rhombohedral antimony(III) selenide by PET-OMAD-S+D3(BJ) (machine-learned potential) → elastic modulus C44 38.17 GPa, Voigt-Reuss-Hill Poisson ratio ν_VRH 0.297
tetragonal WTaC2 (P4/mmm), on the lattice of NbTaC2 by MACE-MPA-0 (machine-learned potential) → elastic modulus C44 115.7 GPa, Voigt-Reuss-Hill Poisson ratio ν_VRH 0.298, longitudinal sound speed in the polycrystalline material 5.767 km/s, aggregate shear-wave velocity VS 3.094 km/s, ΘD (elastic) 458.2 K